Simulation summary

Q: What does r²SCAN give for the (211) face of CsCl-type RhIn?
A: The work function is 4.4 eV.

Q: What does r²SCAN give for Bi$_{2}$Si$_{3}$O$_{9}$ (space group No. 176)?
A: The volume is 14 Å³ per atom.

Q: What does r2SCAN+rVV10 give for Ca3Sb2 (space group Pnma)?
A: The volume is 32 Å³ per atom.

Task: estimate the r2SCAN+rVV10 result for Ba$_{2}$Ca(O$_{2}$)$_{3}$ (space group No. 12).
Answer: theoretical band gap 2.8 eV

Task: estimate the r²SCAN result for NdRh2As2 (space group P4/nmm, No. 129).
Answer: density 9.15 g/cm³, energy above competing phases 9 meV/atom and states at Fermi level 0.55 per eV per atom

Q: What does r²SCAN give for DyNiPt$_{3}$Al$_{5}$ (space group No. 156)?
A: The volume is 17 Å³ per atom.

Task: estimate the HSE06 result for Pb$_{2}$Ti$_{7}$SnO$_{20}$ (space group No. 13).
Answer: theoretical band gap 2.7 eV

Q: What does HSE (25% exact exchange in Si, 33% in Ge) defect energies with mass action give for silicon alloyed with 37% germanium and grown at 750 °C with 10^19.4 gallium atoms per cubic centimeter?
A: The log10 of the holes per cm³ is 19.40 and the supersaturation is -0.178 eV.

Q: What does r²SCAN give for RaPd$_{3}$ (space group No. 62)?
A: The energy of formation is -0.3 eV per atom.

Q: What does r2SCAN+rVV10 give for YScS$_{3}$ (space group No. 62)?
A: The energy of formation is -2.3 eV per atom.

Q: What does PBEsol give for TiAuAl2 (space group P4/mmm)?
A: The net moment is 0.0 μB per atom.

Q: What does r2SCAN+rVV10 give for ZrF (space group R-3m)?
A: The volume is 16 Å³ per atom.

Q: What does r²SCAN give for Na$_{9}$Li$_{19}$Si$_{7}$O$_{28}$ (space group No. 1) (species: CO2)?
A: The energy given off on taking up CO2 is 1.79 eV per molecule and the mass that the first step takes up as CO2 is 14.1 %.

Task: estimate the r2SCAN+rVV10 result for Na$_{2}$ZnS$_{2}$ (space group No. 72).
Answer: net moment 0.0 μB per atom

Task: estimate the r2SCAN+rVV10 result for ThSnBr$_{6}$ (space group No. 174).
Answer: volume 30 Å³ per atom

Q: What does r2SCAN+rVV10 give for PdTlPb (space group No. 216)?
A: The net moment is 0.0 μB per atom.